First-principles data

We ran DFT-r2SCAN on Y2Al2Se (space group R-3m) (on the lattice of Y2Ga2Se) and found that its density of states within about 0.2 eV of the Fermi level is 0.300 states/eV per atom, its Drude plasma energy (mean over directions) is 3.054 eV, its Drude plasma energy (in the basal plane) is 2.914 eV, its Drude plasma energy (along c) is 3.317 eV, its resistivity times mean free path, ρλ (mean over directions) is 28.48 10⁻¹⁶ Ω m² and its resistivity times mean free path, ρλ (in the basal plane) is 30.86 10⁻¹⁶ Ω m².